Compound & System & Theory & Remark & Work function [eV] \\
\hline
WSe$_{2}$ & 2D form, +1.5% uniaxial strain in its plane, at right angles to a shortest lattice vector & DFT-PBEsol & - & 4.96 \\
TiVO$_{4}$ & 2D form, +1.5% uniaxial strain in its plane, at right angles to a shortest lattice vector & DFT-PBEsol & - & 6.25 \\
TaWS$_{3}$Se & 2D form, -2% uniaxial strain in its plane, at right angles to a shortest lattice vector & DFT-PBE & doubtful & 5.61 \\
MoReS$_{4}$ & 2D form & DFT (r2SCAN) & - & 4.54 \\